formula; system; functional; calculated E_gap [eV]; measured
hafnium nickel stannide half-Heusler; +3.6% biaxial strain in the (001) plane, other dimensions held; GW (G₀W₀@PBE); 0.76; HfNiSn (half-Heusler, F-43m): band gap = 0.22 eV (approximate, undoped)